{"formula": "amorphous Al2O3 with 7.2 OH per nm²", "case": "reaction C6H5S* + H2 → PhSH + H* at a full inhibitor layer of benzenethiol (bound by PhSH + OH* → C6H5S* + H2O; 2.7 per nm²), 1.11 nm² cell", "xc": "r2SCAN+rVV10", "remark": "one patch of a glass that a learned potential made; the reference surface relaxed to a lower form; the slab has a lower form", "length of the new H-Al bond in the product [angstrom]": 1.70}